{"compound": "CdIn2SnAsP3", "space_group": "Cm", "method": "HSE06 hybrid DFT", "remark": "doubtful: it includes the strain energy of another functional's geometry", "CdIn2SnAs4–CdIn2SnP4 mixing energy (I-42m endmembers as reference) [meV atom⁻¹]": 2.821}